Si(100)-(2×1):Cl with one Cl on each dimer atom, etch step (*Si)2(*SiCl)SiCl + Cl(g) → Si-Cl-Si, with the radical bridging the two atoms whose bond has parted (Cl• breaking the Si-Si dimer bond; doped with P; P in place of a subsurface Si, two bonds from the site), 1.18 nm² cell by r2SCAN+rVV10 (remark: a structure isn't fully relaxed) => new Si–Cl bond length in the product 2.25 Å